First-principles data

formula, space group, theory, result
Cu2ZnAsS4, I-42m, DFT-r2SCAN, unscreened plasma energy of free electrons 1.99 eV; least unscreened plasma energy over polarisations 1.41 eV; lowest plasmon 18.85 eV; interband onset 0.42 eV; sunlight absorbed by an opaque piece 71 %; daylight through a 10 nm film 51 %
NiCu3, P4/mmm, DFT-r2SCAN, unscreened plasma energy of free electrons 6.57 eV; least unscreened plasma energy over polarisations 6.49 eV; lowest plasmon 10.80 eV; plasmonic quality −ε1/ε2 at 633 nm 0.69; sunlight absorbed by an opaque piece 29 %; daylight through a 10 nm film 28 %
orthorhombic NbIr6Zn5 intermetallic, Cmmm, DFT-r2SCAN, unscreened plasma energy of free electrons 5.23 eV; least unscreened plasma energy over polarisations 4.95 eV; lowest plasmon 19.74 eV; sunlight absorbed by an opaque piece 44 %; daylight through a 10 nm film 22 %; width of hyperbolic range 0.00 eV
BaRu4As12 skutterudite, -, DFT-r2SCAN, unscreened plasma energy of free electrons 1.59 eV; lowest plasmon 18.71 eV; sunlight absorbed by an opaque piece 57 %; daylight through a 10 nm film 26 %; mean interband ε2 from 800 to 2500 nm 15
cubic MoCr4Ga intermetallic, F-43m, DFT-r2SCAN, unscreened plasma energy of free electrons 4.62 eV; lowest plasmon 21.21 eV; sunlight absorbed by an opaque piece 37 %; daylight through a 10 nm film 10 %; mean interband ε2 from 800 to 2500 nm 38
cubic LaNi4In intermetallic, F-43m, DFT-r2SCAN, unscreened plasma energy of free electrons 2.21 eV; lowest plasmon 13.31 eV; plasmonic quality −ε1/ε2 at 633 nm 0.18; sunlight absorbed by an opaque piece 41 %; daylight through a 10 nm film 28 %; mean interband ε2 from 800 to 2500 nm 54
Y2ScMg8, C2/m, DFT-r2SCAN, unscreened plasma energy of free electrons 3.09 eV; least unscreened plasma energy over polarisations 2.79 eV; lowest plasmon 11.32 eV; plasmonic quality −ε1/ε2 at 633 nm 0.55; sunlight absorbed by an opaque piece 33 %; daylight through a 10 nm film 26 %
orthorhombic V2Ru3Pd3 intermetallic, Pmmm, DFT-r2SCAN, unscreened plasma energy of free electrons 4.65 eV; least unscreened plasma energy over polarisations 3.72 eV; lowest plasmon 9.26 eV; plasmonic quality −ε1/ε2 at 633 nm 0.26; sunlight absorbed by an opaque piece 28 %; daylight through a 10 nm film 7 %
Y3Rh2Ga4, C2/m, DFT-r2SCAN, unscreened plasma energy of free electrons 3.81 eV; least unscreened plasma energy over polarisations 2.79 eV; lowest plasmon 14.32 eV; plasmonic quality −ε1/ε2 at 633 nm 0.33; sunlight absorbed by an opaque piece 39 %; daylight through a 10 nm film 30 %
cubic YScMgIn intermetallic, F-43m, DFT-r2SCAN, unscreened plasma energy of free electrons 2.70 eV; lowest plasmon 12.42 eV; plasmonic quality −ε1/ε2 at 633 nm 0.07; sunlight absorbed by an opaque piece 45 %; daylight through a 10 nm film 25 %; mean interband ε2 from 800 to 2500 nm 29
orthorhombic Ag5Au6Zn intermetallic, Cmmm, DFT-r2SCAN, unscreened plasma energy of free electrons 8.06 eV; least unscreened plasma energy over polarisations 7.84 eV; plasmonic quality −ε1/ε2 at 633 nm 5.0; sunlight absorbed by an opaque piece 16 %; daylight through a 10 nm film 57 %; width of hyperbolic range 0.00 eV
orthorhombic LaYRhGa intermetallic, Amm2, DFT-r2SCAN, unscreened plasma energy of free electrons 3.49 eV; least unscreened plasma energy over polarisations 2.78 eV; lowest plasmon 12.06 eV; sunlight absorbed by an opaque piece 45 %; daylight through a 10 nm film 27 %; width of hyperbolic range 0.00 eV
Pd2AgSb, Fm-3m, DFT-r2SCAN, unscreened plasma energy of free electrons 6.34 eV; lowest plasmon 11.92 eV; sunlight absorbed by an opaque piece 37 %; daylight through a 10 nm film 36 %; mean interband ε2 from 800 to 2500 nm 23
rhombohedral Sr3Ca2Al9 intermetallic, R-3m, DFT-r2SCAN, unscreened plasma energy of free electrons 3.29 eV; least unscreened plasma energy over polarisations 1.58 eV; lowest plasmon 12.27 eV; sunlight absorbed by an opaque piece 39 %; daylight through a 10 nm film 20 %; width of hyperbolic range 0.00 eV
NaCl-type dysprosium antimonide, -, r2SCAN+rVV10, unscreened plasma energy of free electrons 2.44 eV; lowest plasmon 15.35 eV; sunlight absorbed by an opaque piece 60 %; daylight through a 10 nm film 36 %; mean interband ε2 from 800 to 2500 nm 9.5
orthorhombic Mg8RuCu2 intermetallic, Immm, DFT-r2SCAN, unscreened plasma energy of free electrons 4.46 eV; least unscreened plasma energy over polarisations 3.03 eV; lowest plasmon 12.25 eV; plasmonic quality −ε1/ε2 at 633 nm 0.39; sunlight absorbed by an opaque piece 32 %; daylight through a 10 nm film 20 %
orthorhombic Mg2Pd3Pt3 intermetallic, Pmmm, DFT-r2SCAN, unscreened plasma energy of free electrons 5.93 eV; least unscreened plasma energy over polarisations 5.56 eV; lowest plasmon 23.47 eV; plasmonic quality −ε1/ε2 at 633 nm 0.46; sunlight absorbed by an opaque piece 30 %; daylight through a 10 nm film 23 %
orthorhombic Ca4InSn3 intermetallic, Pmm2, DFT-r2SCAN, unscreened plasma energy of free electrons 2.35 eV; least unscreened plasma energy over polarisations 0.92 eV; lowest plasmon 11.88 eV; sunlight absorbed by an opaque piece 56 %; daylight through a 10 nm film 24 %; width of hyperbolic range 0.58 eV
tetragonal Ta2Co2In intermetallic, P4/mbm, DFT-r2SCAN, unscreened plasma energy of free electrons 2.33 eV; least unscreened plasma energy over polarisations 1.71 eV; lowest plasmon 18.05 eV; sunlight absorbed by an opaque piece 44 %; daylight through a 10 nm film 15 %; width of hyperbolic range 0.00 eV
NbNi2B4, Immm, DFT-r2SCAN, unscreened plasma energy of free electrons 4.16 eV; least unscreened plasma energy over polarisations 2.77 eV; lowest plasmon 23.22 eV; sunlight absorbed by an opaque piece 47 %; daylight through a 10 nm film 24 %; width of hyperbolic range 0.00 eV
tetragonal strontium rhodium platinum antimonide (Sr2Rh3PtSb4), P-4m2, DFT-r2SCAN, unscreened plasma energy of free electrons 4.26 eV; least unscreened plasma energy over polarisations 2.70 eV; lowest plasmon 14.37 eV; plasmonic quality −ε1/ε2 at 633 nm 0.35; sunlight absorbed by an opaque piece 42 %; daylight through a 10 nm film 45 %
monoclinic yttrium palladium germanide (Y3PdGe3), C2/m, DFT-r2SCAN, unscreened plasma energy of free electrons 2.48 eV; least unscreened plasma energy over polarisations 2.20 eV; lowest plasmon 14.87 eV; sunlight absorbed by an opaque piece 52 %; daylight through a 10 nm film 30 %; width of hyperbolic range 0.00 eV
tetragonal yttrium gallium nitride (Y4Ga2N), I4/mmm, DFT-r2SCAN, unscreened plasma energy of free electrons 2.22 eV; least unscreened plasma energy over polarisations 1.99 eV; lowest plasmon 12.69 eV; plasmonic quality −ε1/ε2 at 633 nm 0.06; sunlight absorbed by an opaque piece 50 %; daylight through a 10 nm film 35 %
tetragonal gadolinium copper silicide (GdCu2Si2), I4/mmm, DFT-r2SCAN, unscreened plasma energy of free electrons 4.82 eV; least unscreened plasma energy over polarisations 4.72 eV; lowest plasmon 16.42 eV; sunlight absorbed by an opaque piece 47 %; daylight through a 10 nm film 27 %; width of hyperbolic range 0.00 eV